* formation of the SH⁻ fragment ion from gas-phase SiCl2(SH)⁻ by neutral loss of SiCl2: ωB97M-V//ωB97X-D3(BJ) (remark: not checked against measurements) energy of dissociation at 0 K 2.38 eV